| Compound | Symmetry | Theory | Result |
|---|---|---|---|
| K3TaTe2S2 | Fmm2 | DFT-HSE06 | calculated minimum direct energy gap 2.37 eV; bandgap calculated with spin–orbit coupling (SOC) 2.29 eV; calculated smallest direct gap including spin–orbit coupling (SOC) 2.29 eV |
| Ni5SiAs | P4/mmm | DFT-r2SCAN | closest Ni–As contact distance 2.34 Å; shortest Ni–Ni distance 2.43 Å; closest Ni–Si contact distance 2.43 Å |
| CoPdZr₆ | I4/mmm | DFT-r2SCAN | Re εr at 633 nm wavelength -8.3; imaginary part of the dielectric function at 633 nm 23 |
| AlGa₃Mg | Cmce | DFT-r2SCAN | intraband plasma frequency 5.39 eV; root-mean-square Fermi velocity 8.21 ×10⁵ m/s; ρ·λ 14.8 ×10⁻¹⁶ Ω m²; ωp,min 5.34 eV; ωp,max 5.47 eV; figure of merit ρλ along the optimal transport axis 14.1 ×10⁻¹⁶ Ω m² |
| L10 CoPd | - | DFT-r2SCAN | EFG tensor eigenvalue Vzz for Co -5.00 ×10²¹ V/m²; Co quadrupolar asymmetry parameter ηQ 0.00; size of the Co NMR quadrupolar coupling CQ 50.8 MHz; highest zero-field quadrupole resonance frequency of the Co nuclei 10.9 MHz; EFG tensor eigenvalue Vzz for Pd 1.88 ×10²¹ V/m²; Pd quadrupolar asymmetry parameter ηQ 0.00 |
| UCrC2 | Pnma | DFT-r2SCAN | magnetic moment 0.00 μ_B/atom |
| Rb2TlS2 | Cmc21 | r2SCAN+rVV10 | Fermi-level density of states g(EF) in the presence of SOC 0.15 per eV per atom |
| Al₂Se₄Zn | Pm | r2SCAN+rVV10 | average Zn Bader charge 0.82 e; average Al Bader charge 2.21 e; average Se Bader charge -1.31 e |